First-principles data

r2SCANh run on B2AsP (P-4m2) (remark: doubtful: it includes the strain energy of another functional's geometry) finished: mixing energy relative to BP and BAs in the F-43m structure = 15.62 meV atom⁻¹